Simulation summary

We ran HSE06 hybrid DFT on interstitial H in a stack of monoclinic HfO2(010) between Mo(110) electrodes with 5.6 more O per nm² (monoclinic HfO2 side of interface 1, 7.8 Å from the outer electrode plane, sheet density 9.4×10¹³ cm⁻²) (remark: one site in one model; another charge is nearly as low) and found that its stable charge state for E_F at the electrode Fermi level is 1 e, its number of electrons transferred from the defect to the electrode (Bader) is 0.38, its nearest-neighbor distance of the H atom, to O is 0.980 Å and its Bader partial charge of H is 0.61 e. We ran LAK on H_i in an a-HfO2 stack between TiN(001) electrodes with 5.2 O/nm² in excess (interface 1, 6.1 Å from the electrode's outer plane, in the amorphous HfO2 film, 8.6×10¹³ /cm²) (remark: one site in one model) and found that its stable charge state for E_F at the electrode Fermi level is 1 e, its number of electrons transferred from the defect to the electrode (Bader) is 0.47 and its Bader partial charge of H is 0.63 e.